First-principles data

| Crystal | System | Functional | Remark | Result |
|---|---|---|---|---|
| clean Ru(0001) | reaction NMe3 → C3H8N* + H* (by C-H scission; NMe3 = trimethylamine), 1.01 nm² cell | r²SCAN+rVV10 | not checked against measurements | reaction energy from the separated reactants to the adsorbed products, with the surface annealed -1.97 eV |
| the reaction CH2NH* → CH2* + NH* on Al-terminated θ-CuAl2(001) | - | RPBE//rev-vdW-DF2 | not checked against measurements | energy change of the surface reaction, each species adsorbed on its own -0.95 eV |
| Rh(111) with 1.0×10¹⁴ Cl/cm² on its terrace | etch step *RhCl2 + *Cl → RhCl3(g) (the Rh is an adatom, and takes Cl from the terrace), 0.99 nm² cell | rev-vdW-DF2//r²SCAN+rVV10 | not checked against measurements; its electronic state is in doubt; r2SCAN+rVV10's magnetism here may be an artefact; the open-shell product is less sure | reaction energy to the separated products 5.16 eV; E_des of the gaseous product 4.84 eV; desorption energy of the gaseous product relative to its most stable adsorbed state found 4.90 eV |
| clean Cu(111) | reaction Ru(tmm)(CO)3 → Ru(tmm)(CO)2* + CO* (Ru(tmm)(CO)3 = tricarbonyl(trimethylenemethane)ruthenium) at a full inhibitor layer of CF3COOH (bound by CF3COOH → C2O2F3* + ½ H2; 6.1 per nm²), less one molecule per cell,, 1.48 nm² cell | optB88-vdW//r²SCAN+rVV10 | not checked against measurements; a surface atom is drawn up, over an unknown barrier; the inhibitors move aside, over an unknown barrier | reaction energy to the adsorbed products, relative to the separated reactants 0.47 eV |
| reaction MoCp(NO)* → Mo(Cp)* + NO* on Mo(321) | - | r²SCAN+rVV10//rev-vdW-DF2 | this method puts whole depositions too far uphill | energy change of the surface reaction, each species adsorbed on its own 0.11 eV |
| RuCl₄(a) + H(a) → RuCl₃(a) + HCl(a) on CsCl-type RuSi(110) (Ru/Si-terminated) | - | RPBE//rev-vdW-DF2 | this method puts whole depositions too far uphill | energy change of the surface reaction, each species adsorbed on its own 0.30 eV |
| BBB(ads) → B2(ads) + B(ads) on Si-terminated NbSi₂(101̄2) | - | optB88-vdW//rev-vdW-DF2 | not checked against measurements; the surface itself rearranges | energy change of the surface reaction, each species adsorbed on its own -0.19 eV |
| amorphous SiO₂ slab with 4.1 Si-bound CH₃ groups per nm² of surface | etch step (*O)3Si(CH3) + HF(g) → (*O)2SiF(CH3) + *OH (HF breaking the Si-O back bond), at the Si that starts bonded to O at 1.62, O at 1.64, O at 1.67 and C at 1.85 Å, whose 1.62 Å bond breaks, 1.45 nm² cell | rev-vdW-DF2//r²SCAN+rVV10 | not checked against measurements; may include the release of crowding strain; one patch of a glass that a learned potential made; one site of one small amorphous model | E(product) − E(separated reactants) -0.15 eV |